Formula  Symmetry  Functional  Bulk modulus [GPa]
YMgCu4  F-43m  r²SCAN  103